Simulation summary

Task: estimate the PBEsol on HSE06 geometries result for Cr on a lattice site in diamond (C) (charge -1, spin 1/2, about D2d symmetry, nucleus: Cr with 12 C at 1.78 to 2.57 Å, part of the defect and with the most spin) (remark: transition-metal guests' couplings missed their lab check; the orbital term is left out, and may be large).
Answer: axial ⁵³Cr hyperfine coupling b (A∥ = a + 2b) -20.9 MHz